DFT-r2SCAN predicts that trigonal InGa2Sb3 in P3m1 (at 1.5 GPa) has an atomic volume of 30 A^3/atom.

MACE-MPA-0 (machine-learned potential) gives PtPdSi in F-43m an atomic volume of 18 A^3/atom.